Simulation summary

PET-MAD-S 1.6 (machine-learned potential) gives the (010) face of K₂Li₂HfSe₄ (potassium lithium hafnium selenide) (C2/m) (d_slab = 4.0 Å) a surface energy of 0.33 J/m².
DFT (PBEsol) predicts that MnCo3Ni4Al8 (I4/mmm) has a density of 6.115 g/cm³, a mean distance to the nearest neighbour of 2.454 Å, a lattice constant a of 5.751 Å, a lattice constant c of 11.21 Å, a mean distance from Mn to its 12 nearest neighbours of 2.582 Å and a mean distance from Co to its 12 nearest neighbours of 2.581 Å.
DFT (r2SCAN) gives neutral Hᵢ in intermetallic Ti₂RuAl₃ (P6₃/mmc) (36-site supercell) a largest shift of a host atom of 0.113 Å.
DFT (r2SCAN) predicts that the (110) face of In₂MnZr₂Se₆ (indium manganese zirconium selenide) (C2/m) (d_slab = 10.9 Å) has a magnetic moment of 0.45 μB per atom.
SG4 gives intermetallic MgZnGa (C2/m) (remark: doubtful: it includes the strain energy of another functional's geometry) a formation energy of -0.12 eV per atom.
DFT (PBEsol) predicts that neutral In_Ga (site 2 of 3) in InGa₅P₆ (indium gallium phosphide) (Pmm2) (24 atoms per supercell, pure elements as reference) has a formation energy of 0.55 eV.
vdW-DF gives elpasolite Rb₂NaNiF₆ a density of states within about 0.4 eV of the Fermi level of 0.282 states/eV per atom, a spin polarisation near the Fermi level of 91.82 % and a largest spin moment on one atom of 0.817 μB.
DFT (LDA) gives As_Se (next to 1 Bi and 5 Sb) in Bi₂Sb₄Se₃Te₆ (P1) (1 out of 6) a calculated gap between filled and empty levels of 0.000 eV.
DFT (PBEsol) predicts that Ge_Ga (12-fold site) in intermetallic YGa₃ (R3̄m) (1 out of 36) has a density of states within about 0.4 eV of the Fermi level of 0.319 states/eV per atom.
DFT (PBEsol) gives the (001) surface of AuSn3Sb (P21/c) (11.9 Å film) (remark: doubtful) a density of states within about 0.2 eV of the Fermi level of 0.442 states/eV per atom.
DFT (r2SCAN) predicts that the (100) surface of CdNiF4 (Cmmm) (10.4 Å film) has a magnetic moment of 0.33 μB per atom.
hybrid DFT (HSE06) gives the (010) face of Sc₂Se₃ (scandium selenide) (P2₁/m) (d_slab = 5.7 Å) a surface energy of 0.78 J/m².
r2SCAN+rVV10 predicts that the (112̄0) YScCSe surface (R3m) (d_slab = 8.9 Å) has a surface energy of 1.56 J/m².
DFT (LDA) predicts that HgZn2Te3 (Pm) has a calculated widest gap near the Fermi level of 0.523 eV and a calculated gap between filled and empty levels of 0.523 eV.
HSE06+D3(BJ) gives NbCl₃I (C2/m) a calculated widest gap near the Fermi level of 1.929 eV and a calculated gap between filled and empty levels of 1.929 eV.
hybrid DFT (HSE06) predicts that Sb substituting for Si in Pt3Si (C2/m) (1 in 8) has a substitution energy of 1.80 eV.